Simulation summary

zinc-blende SiGe (F-43m), N on Si's site, an ordered alloy, charge 0, spin 1/2, about Td symmetry, nucleus: Si with 4 Ge at 2.39 to 2.44 Å, 2.44 Å from the atom with the most spin, mean of 12 alike; PBEsol on HSE06 geometries (remark: rough, as it's sensitive to the k-mesh; the isotropic part lacks core polarization); isotropic ²⁹Si hyperfine coupling a: -5.67 MHz; axial ²⁹Si hyperfine coupling b (A∥ = a + 2b): -0.76 MHz
Ru(0001), with a quarter layer of O in hcp hollows (2×2), C atom (bonded to 2 O) of intact adsorbed CO2, coverage 0.99 per nm²; RPBE ΔSCF on r2SCAN+rVV10 geometries (remark: not checked against measurements); core-level C 1s binding-energy shift (relative to C bonded to 2 O in gaseous CO2, after adding the adsorbate-free surface's work function): -3.20 eV
ZrPdGe (Pnma), at the r2SCAN equilibrium geometry, lattice constants ordered b < a < c; PBEsol + Boltzmann transport with a constant mean free path (remark: the same calculation in r2SCAN missed its lab check; its Fermi surface is small, so slight doping could change this greatly); ordinary weak-field Hall coefficient at 295 K (negative if electron-like) (field along a): -219 ×10⁻¹⁰ m³/C; ordinary weak-field Hall coefficient at 295 K (negative if electron-like) (field along b): 80.7 ×10⁻¹⁰ m³/C; ordinary weak-field Hall coefficient at 295 K (negative if electron-like) (field along c): 75.5 ×10⁻¹⁰ m³/C; ordinary weak-field Hall coefficient at 295 K (negative if electron-like) (averaged over directions): -21.0 ×10⁻¹⁰ m³/C
rutile cell of 16 TiO$_2$ formula units with substitution of 1 Be for Ti and 2 F for O, lowest-energy arrangement identified, unstressed, P1, a ≤ b in the ideal rutile setting, single-domain constant-strain response at 0 K; PBEsol (remark: the same calculation in r2SCAN+rVV10 missed its lab check; the rutile cell is partly reconstructed; the rutile cell can't hold a distortion that may lower it; undoped rutile TiO2 comes out much too soft); permittivity between fields of ±1 MV/cm (along c): 180; polarization induced by 1 MV/cm (along c, in the stiffer sense): 15.60 μC/cm²; energy density stored at 1 MV/cm (along c, in the stiffer sense): 7.51 J/cm³; polarization induced by 1 MV/cm (along c, in the softer sense): 16.01 μC/cm²; energy density stored at 1 MV/cm (along c, in the softer sense): 7.54 J/cm³
the reaction Ti(CH3CH(CH3)O)3(NH2)* + H* → Ti(CH3CH(CH3)O)2(NH2)* + CH3CH(CH3)OH* on N/Ti-terminated TiN(100); r2SCAN+rVV10//rev-vdW-DF2 (remark: the same calculation in rev-vdW-DF2 missed its lab check; the saddle is only one stage's, and another may be higher; DFT didn't follow the whole path); activation barrier from the separately adsorbed reactants: 2.21 eV
amorphous Al$_2$O$_3$ film surface with an areal OH density of 7.2/nm², reaction OH* + phenol → OPh* + H2O, 1.11 nm² surface unit cell, gas-phase pressure of 10 Pa; transition-state theory on ωB97M-V//r2SCAN+rVV10 (remark: r2SCAN+rVV10 missed its lab check on sticking probabilities; includes a surface proton's move; one patch of a glass that a learned potential made; other bonds change too; the slab has a lower form); log10 of the net rate per site in s⁻¹, ignoring competing reactions (150 °C): 3.1; log10 of the net rate per site in s⁻¹, ignoring competing reactions (250 °C): 2.9; log10 of the net rate per site in s⁻¹, ignoring competing reactions (350 °C): 2.3; log10 of the net rate per site in s⁻¹, ignoring competing reactions (450 °C): 1.8
gas-phase reaction Zn(iPr-amd)(C2H5) → Zn(iPr-amd) + C2H5, iPr-amd: N,N'-diisopropylacetamidinate; a collision-limit estimate on ωB97M-V//PBE0-D3(BJ) with Lindemann falloff (remark: not checked against measurements); log10 of an upper bound on the rate constant in s⁻¹ (300 °C, in 100 Pa of N2): -6.2
wz-GaN with a cation-site Gd concentration of 33.3%, 0 GPa, Ga$_{32}$Gd$_{16}$N$_{48}$ quasirandom supercell, single configuration; PBEsol (remark: the same calculation in HSE06 missed its lab check; 4f levels left out); theoretical band gap (counting any defect levels): 1.7 eV
a free-standing (011) film of 6 cation layers cut from polar orthorhombic (Pca21) ZrO2, polar axis c, with 1 × (OH⁻ added on the positive face and H⁺ added on the negative face) per 38 Å² cell; r2SCAN+rVV10 (remark: not checked against measurements; sensitive to the arrangement of H; the k-mesh can miss a band edge); ionisation energy (polarization's positive face): 6.90 eV; ionisation energy (polarization's negative face): 5.88 eV; electron affinity (polarization's positive face): 3.01 eV; electron affinity (polarization's negative face): 1.99 eV; theoretical band gap (counting any surface states): 3.9 eV
amorphous HfO2 with 6.7 F per nm², reaction MoF6 → MoF5* + F* (with one of the surface's O pulled off it and onto the Mo in the product's settled form), 1.19 nm² cell; r2SCAN+rVV10 (remark: one patch of a glass that a learned potential made; the slab has a lower form); Mo-O distance at the transition state (a bond that the reaction forms): 1.74 Å; F-Hf distance at the transition state (a bond that the reaction forms): 2.00 Å; Mo-F distance at the transition state (a bond that the reaction breaks): 2.57 Å; lower bound on the transition state's imaginary frequency: 130 cm-1; zero-point correction to the transition-state energy (relative to the separated reactants): 0.03 eV
indium–mercury neutral-atom pair in isolation, lowest electronic state found, relative to the separated-atom limit; scalar-relativistic PBE0 (remark: not checked against measurements); interaction energy (0.4 Å apart): 8557.5 eV; interaction energy (0.45 Å apart): 5973.5 eV; interaction energy (0.5 Å apart): 4315.8 eV; interaction energy (0.6 Å apart): 2416.4 eV; interaction energy (0.7 Å apart): 1398.6 eV; interaction energy (0.8 Å apart): 832.5 eV
In(NH$_3$)$_5$(H$_2$O)³⁺ (aq), S = 0 state in an octahedral environment; B3LYP-D4/C-PCM with 12 explicit outer waters; mean bond length from In to ammonia: 2.272 Å; mean bond length from In to water: 2.283 Å; number of hydrogen bonds donated to the outer waters: 9; number of hydrogen bonds accepted from the outer waters: 1
lone Nb atom on a substrate-free pristine hexagonal bilayer SiO$_2$ membrane; rev-vdW-DF2 on r2SCAN+rVV10 geometries (remark: not checked against measurements); barrier to pass through the sheet from where it lands: 0.64 eV; barrier to pass through the sheet from its deepest site: 1.66 eV
reaction Mo((CH3)3CN)2(N(CH3)2)2* → Mo((CH3)3CN)2(N(CH3)2)* + N(CH3)2* on Mo(321); harmonic transition-state theory on rev-vdW-DF2 (remark: this method missed its lab check on barriers); log10 of the forward rate constant in s⁻¹ (200 °C): 10.1; log10 of the forward rate constant in s⁻¹ (300 °C): 10.4; log10 of the forward rate constant in s⁻¹ (400 °C): 10.5; log10 of the backward rate constant in s⁻¹ (300 °C, per site at unit coverages): -12.9; log10 of the reaction probability per collision from the gas (300 °C): 0.0
dried amorphous SiO2, with strained, exposed Si and 1.4 free OH per nm², O atom (bonded to C and Hf, and to Si of the surface; O-C 1.44 Å, O-Hf 2.14 Å, O-surface Si 1.75 Å) of intact adsorbed Hf(OMe)4, coverage 0.69 per nm²; r2SCAN ΔSCF on r2SCAN+rVV10 geometries (remark: its lab check passed, but had no case like this; one small patch, and a learned potential made the glass; the surface is metastable, as it has a lower form; at best metastable, as a reacted form is lower); core-level O 1s binding energy (from the vacuum level of the adsorbate-free surface, calibrated to one measured line): 539.39 eV; core-level O 1s binding-energy shift (relative to the substrate's own line): 1.22 eV; initial-state part of the O 1s shift (relative to the substrate's own line): 1.51 eV; final-state (screening) part of the O 1s shift (relative to the substrate's own line): -0.29 eV
asymmetric 27.8° grain boundary (2 -8 7)/(-10 4 1) (Σ13) in fcc Al; PBEsol + Landauer transport (remark: the same calculation in r2SCAN missed its lab check); specific resistance: 0.332 fΩ m²; mean electron reflection probability (incident from the (2 -8 7) grain): 31.8 %; mean electron reflection probability (incident from the (-10 4 1) grain): 34.1 %; Landauer conductance per area: 0.9921 ×10¹⁵ S/m²
a-InGaZnO (In:Ga:Zn = 1:3:6), Zn atom (bonded to 4 O; 3.85 Å from the defect) at an O vacancy holding two H (charge 0; as two H on metals; the missing O was bonded to 1 In, 1 Ga and 1 Zn; nearest metals Ga at 2.2 Å, Zn at 2.2 Å, In at 2.3 Å, Zn at 3.3 Å and Zn at 3.5 Å); r2SCAN (remark: such values missed their lab check; a learned potential made the glass); quadrupole coupling C_Q of ⁶⁷Zn: 24.0 MHz; field-gradient asymmetry η: 0.73
gallium(III) phosphide, Ta$_{\mathrm{i}}$; HSE06 (remark: a lower state may be missing; this method missed its lab check on levels); zero phonon line (electron capture at charge +2): 1.25 eV; relaxation energy (electron capture at charge +2): 0.18 eV; mean phonon energy (electron capture at charge +2): 29 meV; lower bound on the Huang Rhys factor (electron capture at charge +2): 6.1; classical barrier to nonradiative capture (electron capture at charge +2): 1.65 eV; emission peak if radiative (electron capture at charge +2): 1.07 eV
amorphous InGaZnO4 of low density (4.75 g/cm³), Zn atom (neighbours O at 1.84, 1.90 and 1.93 Å; H at 1.74 Å; nearest metal Ga at 2.91 Å; 1.74 Å from the defect) at interstitial H (charge 0; as H on metal; nearest metals Zn at 1.7 Å, In at 2.6 Å, In at 2.8 Å, In at 3.0 Å and Ga at 3.2 Å); r2SCAN (remark: a learned potential made the glass; the structure isn't a minimum in HSE06; this form is never the stable one in HSE06); net s spin on the atom (in its PAW sphere): -0.012 electrons; net p spin on the atom (in its PAW sphere): 0.022 electrons; net d spin on the atom (in its PAW sphere): 0.076 electrons
thermal ALD of RuSi on Ru/Si-terminated CsCl-type RuSi(110) from RuCp2, then SiH4, then H2, doses: 10 Pa for 2 s then 100 Pa for 10 s then 100 Pa for 10 s, with 5 s purges; a mean-field microkinetic model on optB88-vdW//rev-vdW-DF2 (worse than guessing on published processes) (remark: this model missed its lab check; growth from the precursor alone may be false; the model has no sink for the precursor's carbon, so any that stays limits growth; no growth of RuSi, with solid SiC favoured; that may be false, as this functional puts deposition too far uphill); net Ru growth per cycle (100 °C): 0.00 atoms/nm²; net Si growth per cycle (100 °C): 0.00 atoms/nm²; net Ru growth per cycle (200 °C): 0.00 atoms/nm²; net Si growth per cycle (200 °C): 0.00 atoms/nm²
gaseous CF3CHFCHF; ωB97M-V//ωB97X-D3(BJ) (remark: not checked against measurements); adiabatic electron affinity (the anion is rearranged): 2.69 eV
Si(110):H (1 H per top Si), etch step (*Si)(*SiH)2SiH + HBr(g) → (*Si)(*SiH)2SiBr + H2(g) (HBr replacing H), 1.25 nm² surface cell; HSE06-D3(BJ)//r2SCAN+rVV10 (remark: not checked against measurements); adsorption energy before reaction (negative if bound): -0.18 eV; reaction energy (from the separated reactants to the separated products): -0.91 eV; reaction energy (from the separated reactants to the adsorbed products, before desorption): -0.22 eV
a shorted capacitor of polar (Pca21) Hf0.5Zr0.5O2 (111) between Ru(0001) electrodes, 6 cation planes thick, ordered alloy, hcp Ru strained to fit the film, abrupt single-domain model, polarization counted from cubic fluorite, with 1/2 O added for each outermost cation at its top interface, polarized away from the top interface, at the interface that the polarization points away from; r2SCAN+rVV10 (remark: not checked against measurements); areal density of contacts from the film's Zr to the electrode's Ru: 13.3 per nm²; shortest length of contacts from the film's Zr to the electrode's Ru: 3.42 Å; mean length of contacts from the film's Zr to the electrode's Ru: 3.65 Å
amorphous Si2N2O, reaction Si-N + H2 → Si-H + H-N of one molecule with one Si-N bond, at one 1.73 Å bond picked as typical, with the attacked Si bonded to 1 O and 3 N, and the leaving N to 3 Si at angles of 86° and 119° to the bond; rev-vdW-DF2 on r2SCAN+rVV10 geometries (remark: the same calculation in r2SCAN+rVV10 missed its lab check on reaction energies; a learned potential made the glass; the attacked bond doesn't fully break); reaction energy (from the free gas and the empty glass, negative if favourable): 1.60 eV